Calculated properties

1. Ta3WRe4 (Im-3m, No. 229): GGA-PBE total magnetic moment per atom 0.00 Bohr magnetons per atom
2. CaNiIr4 (P-6m2, No. 187): r²SCAN total magnetic moment per atom 0.00 Bohr magnetons per atom